Calculated properties

Task: estimate the PBEsol on r2SCAN geometries result for Sb migration by the vacancy mechanism in Mo2C in Pbcn (on Mo's site, paired with a vacancy of Mo, axes a < c < b) (remark: not checked against measurements; the host rearranges differently round the pair and the lone vacancy).
Answer: solute–vacancy binding energy (positive = attractive) 2.11 eV

Q: What does RPBE//rev-vdW-DF2 give for the reaction Ru(MeCp)2* → Ru(MeCp)* + (MeCp)* on Ru(0001) precovered with 7.5 NH per nm² (periodic surface cell of 1.59 square nanometres) (remark: the layer has a lower arrangement that the search missed; DFT didn't follow the whole path; the reactant is unbound in this method, so this means little)?
A: The transition-state energy relative to the adsorbed reactant is 3.07 eV.

Task: estimate the r2SCAN on HSE06 geometries result for an O vacancy defect paired with Mg substituting for Hf in o-hafnia in Pca2₁, no. 29 (charge +1, spin 1/2, on the O site with 3 Hf at a mean 2.10 Å, about C1 symmetry, nucleus: Hf with 7 O at 2.04 to 2.24 Å, 2.24 Å from the atom with the most spin) (remark: this charge is never the stable one; the electron may be partly the host's own).
Answer: Voronoi atomic spin population ρ -0.012 electrons

Task: estimate the HSE06 (relaxed in HSE06) result for a-In-Ga-O (In:Ga = 3:1) containing an O_i defect (site hosting a peroxo group at defect charge 0, one O having In neighbors at 2.11 and 2.13 Å, its partner In at 2.12 Å and Ga at 2.14 Å) (remark: a learned potential made the glass; not checked against measurements, and a related check on crystals missed; one site in one model; includes a lasting rearrangement of the glass).
Answer: effective U parameter (correlation energy) -0.43 eV

Q: What does rev-vdW-DF2 give for the reaction HI* → H* + I* on Si-terminated TaSi2(10-12) precovered with 7.9 Si per nm² (1.53 nm² cell) (remark: not checked against measurements; the surface itself rearranges)?
A: The Δ_rE for separately adsorbed species is -1.03 eV.

Task: estimate the r2SCAN+rVV10 result for the band of the O-H stretch of weakly hydrogen-bonded OH bonded to Si (the higher in wavenumber of 2 such; 2 modes per cell) at the reacting site before the step O-H* + SiMe3(NEt2) → O-SiMe2(NEt2)* + CH4 on low-cristobalite SiO₂(101) (single-silanol coverage: 4.9 nm⁻²) (slab model with a cell area of 1.6 nm²) (remark: not checked against measurements).
Answer: infrared band strength per cell for out-of-plane polarisation 8.4 km/mol

Q: What does LAK on r2SCAN geometries give for an O atom (bonded to 3 In; to 3 In and 1 Zn without the defect; 2.54 Å from the defect) at an O vacancy with one H 2.2 Å away (charge -1; as H on metal; the missing O was bonded to 1 In, 1 Ga and 2 Zn; the metals nearest to the vacant site are Zn at 1.4 Å, Ga at 1.5 Å, Zn at 2.0 Å, In at 2.4 Å and Zn at 3.4 Å) in amorphous InGaZnO_x (In/Ga/Zn molar ratio 4/2/3) (remark: such values missed their lab check; a learned potential made the glass; it may ionize in a larger cell; metals trap two of the electrons, and in HSE06 such forms are almost never as stable as charge +1)?
A: The oxygen-17 quadrupolar coupling C_Q is 3.66 MHz.

Task: estimate the ωB97M-V/SMD//B3LYP-D4 result for the aqueous-phase reaction of H₃PO₄ with the cyclic silicon nitride cluster SiF₂NH(SiH₂NH) that breaks the Si–N bond of SiF₂-NH (with 3 extra explicit water molecules and 1 M etchant, via an associative route other than the lowest route identified) (remark: this method missed its lab check; ωB97M-V's Si-N barriers are far below those from measured etch rates).
Answer: Gibbs free energy barrier at 25 °C (largest rise from the reactants or any preceding minimum) 34.7 kJ/mol

Q: What does PBE0-D3(BJ)//ωB97X-D3(BJ) give for the gas-phase dissociative ionization e⁻ + SeCl(OSiMe3) → Se(OSiMe3)⁺ + Cl + 2 e⁻ (remark: not checked against measurements)?
A: The 0 K thermochemical threshold energy is 10.64 eV.

Q: What does a mean-field microkinetic model on rev-vdW-DF2 (worse than guessing on published processes) give for thermal ALD of Rh on Rh(111) from Rh(hfac)(CO)2, then AlH3(N(CH3)3) (doses: 10 Pa for 2 s then 100 Pa for 10 s, with 5 s purges, hfac: hexafluoroacetylacetonate) (remark: this model missed its lab check; the model has no sink for the precursor's carbon, so any that stays limits growth; by-products leave only because the model's crowding weakens their binding; the cycles deposit an excess of the co-reactant's metal, with solid RhAl favoured; the co-reactant alone keeps depositing its own metal)?
A: The net Rh atom uptake per ALD cycle at 100 °C is 0.019 atoms/nm².

Task: estimate the HISS result for interstitial O near the interface of amorphous Al2O3 on amorphous In3GaZn2O8 (2.9 Å into the amorphous Al2O3 from interface 2, bonded to 2 Al + 1 In at charge +2, bonded to 2 Al + 1 Zn at charge -2) (remark: one site in one model; the defect moves or rebonds away from this site; the same calculation in HSE06 missed its lab check).
Answer: ε(+1/0) − E_VBM, a-In₃GaZn₂O₈ 1.39 eV

Task: estimate the HSE06 result for O_i near the interfaces of HfO₂ with a SiO₂ interlayer on Si(110) (1.1 Å into the amorphous HfO2 from interface 3, the second interface of SiO2 with HfO2, bonded to 3 Hf + 1 O at charge 0, bonded to 2 Hf at charge -2) (remark: one site in one model; one charge is only metastable; its depth differs with its charge; this method missed its lab check).
Answer: ε(-1/-2) − E_VBM, Si -0.66 eV, energy from the -1/-2 defect level up to the conduction band minimum of silicon 1.79 eV, ε(-1/-2) − E_VBM, a-HfO₂ 1.96 eV, E_C − E_t (-1/-2, a-HfO₂) 3.59 eV, ε(-1/-2) − E_VBM, a-SiO₂ 2.58 eV and E_C − E_t (-1/-2, a-SiO₂) 4.89 eV

Q: What does r2SCAN give for an O atom (bonded to 1 In and 2 Zn; 2.68 Å from the defect) at interstitial H (charge -1; as H on metal; nearest metals Zn at 1.8 Å, In at 2.0 Å, Zn at 2.6 Å, Ga at 2.8 Å and Ga at 2.9 Å) in amorphous In-Ga-Zn oxide (In:Ga:Zn = 1:3:2) (remark: such values missed their lab check; a learned potential made the glass; usually not the lowest form at this charge)?
A: The oxygen-17 quadrupolar coupling C_Q is -3.97 MHz and the quadrupole asymmetry parameter η is 0.73.

Task: estimate the HSE06 result for Cr on Zn's site in wurtzite ZnO in P63mc (charge +1, spin 3/2, about Cs symmetry, nucleus: Zn with 4 O at 1.95 to 2.03 Å, 3.29 Å from the atom with the most spin, mean of 2 alike) (remark: the isotropic part lacks core polarization).
Answer: a_iso(⁶⁷Zn) 2.48 MHz and ⁶⁷Zn dipolar hyperfine coupling T (A∥ = a_iso + 2T) 0.20 MHz

Task: estimate the r2SCAN result for Ir at an interstitial site in gallium arsenide (GaAs) (charge state -1).
Answer: q_Bader(As) for one atom 3.6 Å from the defect center (higher of 2 distinct values at this distance) -0.57 e, Q_As (Bader, single atom at r = 3.7 Å from the defect centre) -0.60 e, average net Bader charge of 2 gallium atoms at a distance of 5.5 Å from the defect centre 0.67 e, Q_Ga (Bader, single atom at r = 5.6 Å from the defect centre) 0.67 e and Q_As (Bader, single atom at r = 5.8 Å from the defect centre) -0.66 e

Task: estimate the HSE06 result for Cl on O's site next to Si on Al's site in α-Al2O3 in R-3c (charge +1, spin 1/2, about C1 symmetry, nucleus: O with 3 Al at 1.80 to 1.94 Å, 2.42 Å from the atom with the most spin) (remark: this charge is never the stable one).
Answer: ¹⁷O A-tensor eigenvalue of smallest magnitude -59.7 MHz, principal component of A(¹⁷O) with the second-largest magnitude -60.0 MHz, ¹⁷O A-tensor eigenvalue of largest magnitude -92.7 MHz and core-polarization contribution to the ¹⁷O isotropic hyperfine coupling constant 7.90 MHz

Q: What does LC-ωPBE-D3(BJ)/SMD//B3LYP-D4 with no outer waters and a literature proton hydration energy give for the reaction [Mg(C₄H₄O₆)(H₂O)₅](aq) ⇌ [Mg(C₄H₃O₆)(H₂O)₄]⁻(aq) + H₂O + H⁺(aq) (ligand, in any protonation state: L-tartrate) (remark: the same calculation in ωB97M-V/SMD missed its lab check; the method's mean absolute error on like measurements is 4.1 log units)?
A: The dissociation constant (pKa, 25 °C) is 16.0.

Task: estimate the rev-vdW-DF2 result for SiH(CH₃)₂* → Si(CH₃)₂* + H* on Pt(111) (remark: this method missed its lab check; no saddle was found on the path).
Answer: maximum energy along the proposed reaction path, relative to the adsorbed reactant 0.00 eV

Task: estimate the r2SCAN+rVV10//rev-vdW-DF2 result for surface Co(CH₂CHCH₂)(CO)₃ splitting into Co(CH₂CHCH₂)(CO)₂ and CO, all adsorbed, on Co/Si-terminated CoSi(100) precovered with 6.4 Cl per nm² (periodic surface cell of 1.56 square nanometres) (remark: the same calculation in rev-vdW-DF2 missed its lab check on clean surfaces' barriers; the surface itself rearranges; the energy of spin polarization is rev-vdW-DF2's; the layer rearranges into a higher form than its reference, and a lower one may exist; the barrier may be too high, as the path starts above the reactants' lowest state; the saddle has no imaginary mode on a rigid slab; the slab's lower magnetic state isn't used).
Answer: transition-state energy relative to the adsorbed reactant 1.10 eV

Task: estimate the r2SCAN on r2SCAN+rVV10 geometries result for an unsupported (111) nanosheet comprising 10 cationic layers of orthorhombic Pca21-Hf₀.₅Zr₀.₅O₂ (P along c, Hf and Zr ordered on alternate planes, F⁻ adsorption on the positive side and F-for-O substitution on the negative side, 1 of each per 45 Å²) (remark: not checked against measurements).
Answer: surface energy σ (mean of both faces, relative to the crystal and free HF and H2O at 0 K) 0.83 J m-2, E_form referenced to monoclinic P21/c bulk and free molecular HF and H₂O at 0 K 172.6 meV per cation, E_rel of the parent crystal (reference: bulk monoclinic P21/c) 54.6 meV per cation, energy of reaction of HF with the clean slab to give surface charges and H₂O, per charge pair (negative if downhill) -4.103 eV and vacuum level difference between the polar faces (positive minus negative) 0.83 eV

Task: estimate the r2SCAN result for Ce-doped InGaZnO₄ (R3m, 11.1% of In sites substituted, 1.4×10²¹ cm⁻³) (ordered uncharged dopants in a crystal with separate gallium and zinc layers, r2SCAN-optimized lattice of the undoped material, spin-orbit effects ignored) (remark: the same calculation in HSE06 missed its lab check; dopant states pin the Fermi level, so the carrier count is an estimate).
Answer: computed doping-induced band gap change between the host-like band edges 0.145 eV

Q: What does LDA give for rock-salt CaO with 2 Sr for Ca in 16 formula units (one quasi-random cell, stress-free) (remark: not checked against measurements)?
A: The total energy minus that of 0.875 rock-salt CaO + 0.125 rock-salt SrO is 32.0 meV per formula unit.

Q: What does r2SCAN give for F on O's site next to a vacancy of Ga in beta-Ga2O3 in C2/m (on the Ga site with 4 O neighbours at a mean 1.84 Å and the O site with 3 Ga neighbours at a mean 1.91 Å, net spin 1 μB at charge -1 and 0 μB at charge -2, in a metastable form at charge -2)?
A: The configuration coordinate displacement ΔQ for the -1/-2 transition is 2.32 amu^½ Å and the maximum atomic displacement between charge states -1 and -2 is 0.17 angstrom.

Task: estimate the HSE06 result for Sc substituting for Mg paired with Sc substituting for Mg in magnesium oxide (MgO) (lowest-energy structure taken separately for each charge) (remark: not checked against measurements).
Answer: relaxation volume for q = +1, E_F at the VBM 9.5 Å³ and V_rel (q = +1, E_F = CBM) 19.9 Å³

Task: estimate the r2SCAN result for an O atom (bonded to 3 In and 1 Ga; 2.98 Å from the defect) at an O vacancy (charge 0; the missing O was bonded to 1 In and 2 Ga; nearest metals In at 1.8 Å, Ga at 1.8 Å, Ga at 2.7 Å, Ga at 3.0 Å and In at 3.6 Å) in amorphous indium gallium oxide with an atomic In:Ga ratio of 2:1 (remark: not checked against measurements; a learned potential made the glass; the structure isn't a minimum in HSE06; it may ionize in a larger cell; with the core hole its sign may differ).
Answer: O 1s binding energy shift in the initial-state approximation, relative to the O mean in the pristine film 0.22 eV and initial-state O 1s core-level binding energy shift relative to the same atom in the defect-free structure -0.07 eV

Q: What does LAK on r2SCAN geometries give for an O atom (bonded to 2 In and 1 Ga; to 2 In, 1 Ga and 1 Zn without the defect; 3.03 Å from the defect) at interstitial H (charge -1; as H on metal; nearest metals Zn at 1.6 Å, Zn at 1.7 Å, Ga at 2.5 Å, Zn at 2.5 Å and Ga at 3.0 Å) in amorphous InGaZnO_x (In/Ga/Zn molar ratio 2/1/3) (remark: such values missed their lab check; a learned potential made the glass; usually not the lowest form at this charge; the sign means little, as η is near 1)?
A: The oxygen-17 quadrupolar coupling C_Q is -3.98 MHz.

Q: What does r2SCAN give for 1L SnGeSeTe (SnS-type, top Ge/Se, bottom Sn/Te) (polar initial guess, then relaxed) (remark: not checked against measurements; another form is lower than the polar one)?
A: The computed band gap is 1.12 eV.

Task: estimate the r2SCAN result for interstitial O in amorphous In-Ga-Zn oxide (In:Ga:Zn = 3:2:1) (at a site where it rests at charge 0 as a peroxide ion, with O bonded to Ga at 1.88 Å, In at 2.26 Å, and O bonded to In at 2.10 Å, In at 2.24 Å) (remark: a learned potential made the glass; not checked against measurements, and a related check on crystals missed; a single hole may be bound too weakly; one site in one model).
Answer: (−/0) CTL below the CBM 0.67 eV, (2−/−) CTL below the CBM 0.87 eV, (−/0) CTL above the VBM 0.65 eV and (2−/−) CTL above the VBM 0.45 eV

Task: estimate the PBEsol ΔSCF on r2SCAN+rVV10 geometries result for a C atom (in C7H9Ru; bonded to 3 H and C) of the adsorbed product of the step Ru(EtCp)2 → Ru(EtCp)* + EtCp* on p(2×2)-O/Ir(111) (0.25 ML, fcc hollow) (coverage 0.98 × 10¹⁴ cm⁻²) (remark: its lab check passed, but had no case like this; the product may have lower forms).
Answer: C 1s core-level binding energy relative to E_F (calibrated against one experimental peak) 284.65 eV

Q: What does r2SCAN-D4/SMD//B3LYP-D4 give for the breaking of the silicon–silicon bond in Si(OH)₃-Si(SiH₃)(GeH₃)₂ (a molecular model of SiGe) by the HF₂⁻ ion in water (associative attack at 1 molar etchant, with 3 more water molecules included explicitly) (remark: this method missed its lab check)?
A: The Gibbs free energy change from the separated reactants to the product complex at 25 °C is -98.5 kJ/mol.

Task: estimate the RPBE//r2SCAN+rVV10 result for the etch step *GaBr + HBr(g) → *GaBr-Br + H (on 1 P), where Br is shared with Ga (HBr splitting its H-Br bond; once the site has reacted with 1 HBr) on bare (110) facet of GaP (in-plane supercell area: 1.25 nm2) (remark: not checked against measurements).
Answer: adsorption energy of the unreacted molecule (negative = exothermic) -0.19 eV

Q: What does optB88-vdW//rev-vdW-DF2 give for N₂H₄* dissociation to NH₂NH* + H* on CH₂CHCHCH₂/Mo(110) with 1.8 CH₂CHCHCH₂ species/nm² (periodic surface cell of 1.12 square nanometres) (remark: not checked against measurements; the layer has a lower arrangement that the search missed)?
A: The Δ_rE for separately adsorbed species is -1.32 eV.